hexagonal CaAlAsO (P63mc) by r²SCAN -> square root of the per-axis mean-square displacement (MSD) of Ca at 298 K 0.092 Å, square root of the per-axis mean-square displacement (MSD) of Al at 298 K 0.083 Å, square root of the per-axis mean-square displacement (MSD) of As at 298 K 0.082 Å, square root of the per-axis mean-square displacement (MSD) of O at 298 K 0.092 Å
monoclinic Ag2HgSnTe2Se2 (C2), conduction electrons by r2SCAN with spin–orbit coupling (remark: The undoped crystal's own electrons and holes change the coefficient by 10 μV/K or more up to 10¹⁸ per cm³ at 300 K, up to 10¹⁹ at 600 K and up to 10¹⁹ at 900 K, and the second set's often at heavier doping and lower temperature too. Those values hang on the gap, and on giving electrons and holes the same relaxation time. r2SCAN usually makes a gap too narrow. HSE06 gives these bands a gap of 0.32 eV) -> max. power factor/τ (T = 300 K) 3.8 ×10¹⁰ W/(m K² s), max. power factor/τ (T = 600 K) 13 ×10¹⁰ W/(m K² s), max. power factor/τ (T = 900 K) 26 ×10¹⁰ W/(m K² s)
trigonal AgCuZnF6 (P-31c) by r²SCAN -> phonon cut-off frequency ν_max 481 cm⁻¹, highest zone-centre LO frequency 481 cm⁻¹, mean phonon frequency 243 cm⁻¹, Debye temperature θD from the average phonon frequency 467 K, widest gap in the phonon density of states 19 cm⁻¹, zero-point vibrational energy (ZPVE) 45.3 meV atom⁻¹
tetragonal Tl5Te2Cl (I4/mcm) by r2SCAN+rVV10 (remark: has imaginary modes; may be too low, without LO-TO splitting) -> phonon cut-off frequency ν_max 146 cm⁻¹
cubic barium yttrium oxide (Fd-3m), for T = 300 K by r²SCAN -> κ_lat 8.9 W/(m·K), kL (no isotope scattering) 8.9 W/(m·K), κ_lat (grain size 100 nm) 5.4 W/(m·K), thermal diffusivity α (lattice only) 4.5 mm²/s, CV per unit volume 1.98 MJ/(m³ K), Cv-weighted anharmonic phonon linewidth as % of frequency 2.0 [measured: BaY2O4 (orthorhombic, Pnma): thermal conductivity 3.1 W/(m K) (298 K)]
PbTi2O6 (C2/m) by r²SCAN -> per-axis u_rms of O at T = 0 K 5.7 pm, per-axis u_rms of O at T = 300 K 8.4 pm, per-axis u_rms of Ti at T = 0 K 3.8 pm, per-axis u_rms of Ti at T = 300 K 6.6 pm, per-axis u_rms of Pb at T = 0 K 3.1 pm, per-axis u_rms of Pb at T = 300 K 7.5 pm
tetragonal CuGaAlO4 (P4122) by r2SCAN and HSE06 (remark: signs depend on the cell's orientation) -> piezoelectric charge constant (d14) 0.5 pC/N
triclinic Sr3OsO6 (P-1) by r²SCAN (remark: has imaginary modes; without LO-TO splitting) -> highest phonon wavenumber at q = 0 (without LO–TO splitting) 768 cm⁻¹
monoclinic HoMoO4F (P21/c) by r²SCAN -> phonon cut-off frequency ν_max 997 cm⁻¹, highest zone-centre LO frequency 997 cm⁻¹, mean phonon frequency 361 cm⁻¹, Debye temperature θD from the average phonon frequency 692 K, widest gap in the phonon density of states 237 cm⁻¹, zero-point vibrational energy (ZPVE) 67.1 meV atom⁻¹
cubic PtIn6Ga2O8 (Fm-3m) by r2SCAN with spin–orbit coupling (remark: The undoped crystal's own electrons and holes change the coefficient by 10 μV/K or more up to 10¹⁸ per cm³ at 600 K and up to 10¹⁹ at 900 K, and the second set's often at heavier doping and lower temperature too. Those values, of which some even have their sign reversed, hang on the gap, and on giving electrons and holes the same relaxation time. r2SCAN usually makes a gap too narrow. HSE06 gives these bands a gap of 1.47 eV; The holes are so heavy that they may hop rather than move in bands, which the calculation assumes) -> intrinsic charge-carrier density (ni, 600 K) 2.1e+16 cm^-3, intrinsic charge-carrier density (ni, 900 K) 5.8e+17 cm^-3
SrGeOS2 (P212121), at 300 K by r²SCAN -> frequency ω at which the normalized cumulative κL reaches 50% 37 cm⁻¹, frequency ω at which the normalized cumulative κL reaches 90% 258 cm⁻¹
CHKN2 (P212121) by r2SCAN and r2SCAN+rVV10 -> highest polar LO phonon frequency 3309 cm⁻¹